r²SCAN gives the point defect La_Y[0] (site 3 of 3) in Y5LaAs6 (#12) (supercell of 36 atoms) a density of states within about 0.4 eV of the Fermi energy of 0.081 states/eV per atom. r²SCAN gives F substituting for Cl in RbRuCl6 (R-3m) (1 in 24) an energy of substitution of -1.58 eV. r2SCAN+rVV10 predicts that the (110) facet of Ir5Cr (#123) (5.7 Å slab) has a calculated band gap of 0.00 eV. rev-vdW-DF2 predicts that W4SeS2Te5 (#8) has an electron effective mass m* of 0.47 m0.